Simulation summary

[r2SCAN meta-GGA] amorphous InGaZnO4 with a low mass density of 5.24 g cm⁻³, O atom (neighbours Ga at 1.83 Å (which has 2 O), Zn at 1.87 Å (3 O), Zn at 1.98 Å (4 O); 2.76 Å from the defect) at an O vacancy holding one H (charge 0; as H on metal; the missing O was bonded to 2 Ga and 1 Zn; nearest metals Ga at 2.1 Å, Ga at 2.5 Å, Zn at 2.7 Å, Ga at 3.4 Å and In at 3.4 Å) (remark: a learned potential made the glass; this form is never the stable one in HSE06): atomic s spin population ρs in the PAW sphere = 0.008 electrons, np↑ − np↓ within the atomic PAW sphere = 0.087 electrons